DFT results

CsIO3 [R3m, #160], temp. 300 K / r2SCAN / κ_ph ∥ a: 1.1 W/(m K) / κ_ph ∥ b: 1.1 W/(m K) / κ_ph ∥ c: 1.0 W/(m K)
ZnP2S6 [C2/c], at 600 K / r2SCAN / lattice thermal conductivity κ_L: 1.4 W/(m K) / monoisotopic lattice thermal conductivity: 1.4 W/(m K) / lattice thermal conductivity of a polycrystal with 100 nm grains: 1.1 W/(m K) / lattice thermal diffusivity: 0.76 mm²/s / C_V per unit volume: 1.79 MJ/(m³ K) / anharmonic phonon line width in % of frequency (heat-capacity-weighted average): 5.6
Na2SrMg(PO4)2 [C2/c], at 300 K / r2SCAN / κ_ph ∥ a: 2.0 W/(m K) / κ_ph ∥ b: 2.1 W/(m K) / κ_ph ∥ c: 1.6 W/(m K)
Ge2SiAs3 [C2/m, #12], temp. 300 K / r2SCAN+rVV10 / κ_ph ∥ a: 5.7 W/(m K) / κ_ph ∥ b: 35 W/(m K) / κ_ph ∥ c: 7.6 W/(m K)
Rb2LuScS4 [P-3m1], at 600 K / r2SCAN+rVV10 / κ_ph ∥ a: 2.5 W/(m K) / κ_ph ∥ b: 2.5 W/(m K) / κ_ph ∥ c: 1.1 W/(m K)
VNaCs2O4 [P2_1/m, #11], temp. 300 K / r2SCAN / κ_ph ∥ a: 0.89 W/(m K) / κ_ph ∥ b: 1.0 W/(m K) / κ_ph ∥ c: 0.80 W/(m K)
A-type Y2O3 [P-3m1], at 600 K / r2SCAN / lattice thermal conductivity κ_L: 2.9 W/(m K) / monoisotopic lattice thermal conductivity: 2.9 W/(m K) / lattice thermal conductivity of a polycrystal with 100 nm grains: 2.6 W/(m K) / lattice thermal diffusivity: 1.0 mm²/s / C_V per unit volume: 2.89 MJ/(m³ K) / anharmonic phonon line width in % of frequency (heat-capacity-weighted average): 7.7
cristobalite-type BAsO4, temp. 300 K / r2SCAN / κ_ph ∥ a: 41 W/(m K) / κ_ph ∥ b: 41 W/(m K) / κ_ph ∥ c: 34 W/(m K)
MoNa3O3F3 [R3, #146], temp. 300 K / r2SCAN / lattice thermal conductivity κ_L: 2.1 W/(m K) / monoisotopic lattice thermal conductivity: 2.1 W/(m K) / lattice thermal conductivity of a polycrystal with 100 nm grains: 1.7 W/(m K) / lattice thermal diffusivity: 0.81 mm²/s / C_V per unit volume: 2.58 MJ/(m³ K) / anharmonic phonon line width in % of frequency (heat-capacity-weighted average): 4.3
A-phase VO2 [P4/ncc, #130], temp. 600 K / r2SCAN+U / lattice thermal conductivity κ_L: 4.4 W/(m K) / monoisotopic lattice thermal conductivity: 4.4 W/(m K) / lattice thermal conductivity of a polycrystal with 100 nm grains: 3.4 W/(m K) / lattice thermal diffusivity: 1.3 mm²/s / C_V per unit volume: 3.31 MJ/(m³ K) / anharmonic phonon line width in % of frequency (heat-capacity-weighted average): 3.2
Al4CO4 [Cmc2_1, #36], temp. 600 K / r2SCAN / κ_ph ∥ a: 24 W/(m K) / κ_ph ∥ b: 15 W/(m K) / κ_ph ∥ c: 19 W/(m K)
MnMgSbO6 [P-31c, #163], temp. 300 K / r2SCAN+U (remark: metallic, and in good metals electrons carry most of the heat; the lattice part leaves out scattering by electrons, so may be too high) / κ_ph ∥ a: 6.2 W/(m K) / κ_ph ∥ b: 6.2 W/(m K) / κ_ph ∥ c: 3.6 W/(m K)